Computed values

crystal; symmetry; functional; theoretical Eg [eV]
strontium beryllium arsenide (Sr₂BeAs₂); Cmc2₁, #36; r²SCAN+SOC; 0.0